The reaction C3H7* → H* + C3H6(g) (β-hydride elimination; the group's β H atom goes to the Ge atom that bore the alkyl) at the two atoms of one dimer (Ge-C3H7 and Ge-H) on 2×1-reconstructed Ge(001), otherwise H-terminated (2.56 nm² supercell) was studied in rev-vdW-DF2//r2SCAN+rVV10 (remark: not checked against measurements), where its activation barrier equals 2.90 eV and its reverse barrier (from the adsorbed products) equals 1.75 eV.

Within r2SCAN+rVV10, the reaction O-H* + Ta(NMe2)5 → O-Ta(NMe2)4* + HNMe2 (first ligand exchange) on Si(100)-2×1 slab with one OH on every dimer atom on one side of the row and one H on every dimer atom on the other (cell area 1.18 nm²) (remark: this method missed its lab check on barriers) is found to have an activation barrier (from the adsorbed state) of 0.05 eV, a transition-state energy (relative to the separated reactants) of -0.94 eV, a reverse barrier (from the adsorbed products) of 1.45 eV and an overall barrier (largest rise from any state to a later one, desorption included) of 1.04 eV.

Within rev-vdW-DF2//r2SCAN+rVV10, the reaction O-AlMe(OiPr)* + N2O → O-Al(OMe)(OiPr)* + N2 (oxidant's insertion; following O-H* + AlMe2(OiPr) → O-AlMe(OiPr)* + CH4; the grafted Al is bonded to one O and one OH of the surface) on hydroxylated α-cristobalite SiO<sub>2</sub>(101) (single silanols, 4.9 OH/nm²) (cell area 1.63 nm²) (remark: not checked against measurements) is found to have an activation barrier (from the adsorbed state) of 1.64 eV, a transition-state energy (relative to the separated reactants) of 1.39 eV, a reverse barrier (from the adsorbed products) of 4.45 eV and an overall barrier (largest rise from any state to a later one, desorption included) of 1.64 eV.

Within rev-vdW-DF2//r2SCAN+rVV10, the reaction SiHCl3(g) → SiHCl2* + Cl* (dissociative adsorption; SiHCl2 goes to the Ge atom and Cl to the Ga atom) at the two atoms of one dimer (bare Ge and bare Ga) on otherwise H-covered Ge(001)-2×1 (2.56 nm² cell) (remark: r2SCAN+rVV10 missed its lab check on barriers) is found to have an activation barrier (from the adsorbed state) of 0.56 eV, a transition-state energy (relative to the separated reactants) of 0.15 eV, a reverse barrier of 1.42 eV and an overall barrier (largest rise from any state to a later one) of 0.56 eV.

The reaction Ta-N + NH3 → Ta-NH2 + H-N of one molecule with one Ta-N bond in amorphous phase of Ta<sub>3</sub>N<sub>5</sub> (for cleavage of one 2.2 Å bond chosen for its low transition- and final-state energies, with attack on Ta bound to 6 N and the leaving N bridging 3 Ta at 94° and 172° to the cleaved bond) was studied in r2SCAN+rVV10 (remark: barely checked against measurements; a learned potential made the glass; other bonds change too; probably about 0.2 eV too low, to judge by coupled cluster on molecules; the search is unsure in glasses with a metal; next to no barrier is left with zero-point energy; the attacked bond doesn't fully break), where its activation barrier (from the molecule's lowest state beside the bond) equals 0.03 eV.

Within HSE06-D3(BJ)//r2SCAN+rVV10, the reaction O-H* + SiH2(NEt2)2 → O-SiH2(NEt2)* + HNEt2 (first ligand exchange) on hydroxylated monoclinic HfO<sub>2</sub>(001) surface bearing 7.6 bridging OH per nm² (cell area 1.06 nm²) (remark: r2SCAN+rVV10 missed its lab check on barriers; crowded by its periodic images) is found to have an activation barrier (largest rise from a minimum to a saddle) of 0.09 eV, a transition-state energy (relative to the separated reactants) of -1.27 eV and a reverse barrier (from the adsorbed state) of 0.49 eV.

The etch step F2(g) → F (on a further Ge) + F (on its neighbour Si and the site's own Ge), with the surface's Si-Ge (the named bond) parted (the first reaction of F2 near the Ge-Si back bond of (*Si)2(*SiF)GeF) on Si<sub>0.5</sub>Ge<sub>0.5</sub>(100)-(2×1) with one F per dimer atom (near the site: one Si atom starts bonded to Si at 2.35, Ge at 2.39, Ge at 2.40, Ge at 2.40 Å, 1.22 nm² cell) was studied in RPBE//r2SCAN+rVV10 (remark: r2SCAN+rVV10 missed its lab check on barriers; another bond may react more easily; one random arrangement of the alloy), where its activation barrier (from the adsorbed state) equals 0.09 eV, its transition-state energy (relative to the separated reactants) equals 0.27 eV, its reverse barrier equals 4.43 eV and its overall barrier (largest rise from any state to a later one) equals 0.27 eV.

Within RPBE//r2SCAN+rVV10, the etch step (*N)2(*NH)SiH + HF(g) → (*N)(*NH)SiHF + *NH (HF breaking the Si-N back bond (to *N)) on β-Si<sub>3</sub>N<sub>4</sub>(0001) with 6.0 NH and 6.0 Si-H per nm² (cell area 1.50 nm²) (remark: r2SCAN+rVV10 missed its lab check on barriers) is found to have an activation barrier (from the adsorbed state) of 0.91 eV, a transition-state energy (relative to the separated reactants) of 0.78 eV and a reverse barrier of 0.20 eV.

Within RPBE//r2SCAN+rVV10, the etch step *Zr + *OH + HCl(g) → *Zr-Cl + H2O(g) (HCl turning OH into H2O; once the site has reacted with 1 HCl) on clean m-ZrO<sub>2</sub> (001) surface (cell area 1.07 nm²) (remark: not checked against measurements; a lower path may exist; the reference surface relaxed to a lower form; the surface is metastable, as it has a lower form) is found to have an activation barrier (from an intermediate) of 0.46 eV, a transition-state energy (relative to the separated reactants) of 0.22 eV and a reverse barrier (from an intermediate) of 0.39 eV.

Within RPBE//r2SCAN+rVV10, the etch step *Al + *OH + HF(g) → *Al-F + H2O(g) (HF turning OH into H2O) on amorphous Al<sub>2</sub>O<sub>3</sub> surface bearing 7.2 OH per square nanometre (1.11 nm² supercell) (remark: not checked against measurements; a barrierless path may exist; one patch of a glass that a learned potential made; other bonds change too; the surface is metastable, as it has a lower form) is found to have an activation barrier (from the adsorbed state) of 0.46 eV, a transition-state energy (relative to the separated reactants) of -0.16 eV and a reverse barrier (from the adsorbed products) of -0.11 eV.

The etch step (*C)3CH + NF2(g) → (*C)3C• + NHF2(g) (NF2• taking H) on diamond(111) surface with a full monolayer of H, one per top C atom (cell area 0.88 nm²) was studied in HSE06-D3(BJ)//r2SCAN+rVV10 with a CCSD(T) cluster correction (remark: this method missed its lab check on barriers; a state is metallic, and so sensitive to the k-mesh; its electronic state is in doubt; semilocal DFT tends to lower or remove radicals' barriers), where its activation barrier (from the adsorbed state) equals 1.19 eV and its overall barrier (largest rise from any state to a later one, desorption included) equals 1.27 eV.

Within HSE06-D3(BJ)//r2SCAN+rVV10, the etch step HF(g) → F (on 1 Ti) + H (on 1 O), with the surface's Ti-F formed (HF splitting its H-F bond, starting over Ti and O) on fluorinated anatase TiO2(001), with 4.7 terminal F per nm² (1.28 nm² cell) (remark: not checked against measurements) is found to have an activation barrier (from the adsorbed state) of 0.16 eV, a transition-state energy (relative to the separated reactants) of -0.11 eV, a reverse barrier of 0.59 eV and an overall barrier (largest rise from any state to a later one) of 0.16 eV.

Within HSE06-D3(BJ)//r2SCAN+rVV10, the reaction CH3* + H* → CH4(g) (recombinative desorption) at two bonded surface atoms (In-CH3 and As-H) on otherwise clean InAs(110) surface (1.57 nm² supercell) (remark: r2SCAN+rVV10 missed its lab check on barriers) is found to have an activation barrier of 1.60 eV and a reverse barrier (from the adsorbed products) of 2.21 eV.

Within HSE06-D3(BJ)//r2SCAN+rVV10, the ligand transfer F* + B(CH3)3 → CH3* + BF(CH3)2, which hands CH3 to a top Ga atom (originally bonded to 3 F and 2 O) on fluorinated β-Ga<sub>2</sub>O<sub>3</sub>(010) with 11.6 F/nm² (1.37 nm² supercell) (remark: r2SCAN+rVV10 missed its lab check on barriers; the surface is metastable, as it has a lower form) is found to have an activation barrier (from the adsorbed state) of 0.30 eV, a transition-state energy (relative to the separated reactants) of -0.19 eV, a reverse barrier (from the adsorbed products) of 1.47 eV and an overall barrier (largest rise from any state to a later one, desorption included) of 0.99 eV.

The reaction O-WCl4* + H2O → O-WCl3(OH)* + HCl (co-reactant's ligand exchange; following O-H* + WCl5 → O-WCl4* + HCl; the grafted W is bonded to one O and one OH of the surface) on amorphous InGaZnO<sub>4</sub> with an areal OH density of 6.9 groups/nm² (1.16 nm² supercell) was studied in HSE06-D3(BJ)//r2SCAN+rVV10 (remark: r2SCAN+rVV10 missed its lab check on barriers; a higher saddle may lie on the way; a lower path may exist; its electronic state is in doubt; one patch of a glass that a learned potential made; the barrier may be largely the molecule's release from another site; the reference surface relaxed to a lower form; the starting fragment isn't quite the equation's), where its activation barrier (from the adsorbed state) equals 1.36 eV, its transition-state energy (relative to the separated reactants) equals 0.39 eV and its reverse barrier (from an intermediate) equals 0.09 eV.

Within HSE06-D3(BJ)//r2SCAN+rVV10, the ligand transfer F* + BCl3 → Cl* + BFCl2, which hands Cl to a top Li atom (originally bonded to 5 F) on LiF(100) (1.18 nm² cell) (remark: r2SCAN+rVV10 missed its lab check on barriers; a lower path may exist; the saddle may be that of another motion) is found to have an activation barrier (from the adsorbed state) of 0.52 eV, a transition-state energy (relative to the separated reactants) of -0.50 eV and a reverse barrier (from the adsorbed state) of 0.49 eV.